{"formula": "α-cristobalite SiO2(101) surface with 4.9 single silanol groups per nm²", "case": "band of the Hf-Cl stretch of Cl bonded to Hf (the lower in wavenumber of 2 such; one mode per cell) at the reacting site after the step O-HfCl3* + N2H4 → O-HfCl2(NHNH2)* + HCl (earlier: HfCl4 binds at O-H and loses Cl as HCl), A_cell = 1.6 nm²", "xc": "PBEsol", "remark": "the product may have lower forms", "mean length of the stretching bonds [Å]": 2.410}